DFT results

* Cr2FeNaO8 (space group C2/m): r²SCAN ρ 3.24 g/cm³, energy above the convex hull of competing phases -22 meV atom⁻¹, cohesive energy 4.80 eV per atom
* KLiS (space group P4/nmm): r2SCAN+rVV10 ρ 2.04 g/cm³, energy above the convex hull of competing phases -51 meV atom⁻¹, cohesive energy 3.32 eV per atom
* UHS (space group P63/mmc): PBE ρ 10.24 g/cm³, energy above the convex hull of competing phases -99 meV atom⁻¹, cohesive energy 4.91 eV per atom, D(E_F) 0.53 per eV per atom
* CsH3F4 (space group R3c): r²SCAN ρ 2.97 g/cm³, energy above the convex hull of competing phases -8 meV atom⁻¹, cohesive energy 3.48 eV per atom
* AlBaLiAs2 (space group I-4m2): r²SCAN ρ 4.63 g/cm³, energy above the convex hull of competing phases -40 meV atom⁻¹, cohesive energy 3.65 eV per atom
* Na4SiS4 (space group P42/nmc): PBE ρ 2.05 g/cm³, energy above the convex hull of competing phases -39 meV atom⁻¹, cohesive energy 3.43 eV per atom
* CrCsF3 (space group P4/mbm): r2SCAN+U ρ 4.77 g/cm³, energy above the convex hull of competing phases 41 meV atom⁻¹
* PdMnF4 (space group P2): r2SCAN+U ρ 4.94 g/cm³, energy above the convex hull of competing phases 29 meV atom⁻¹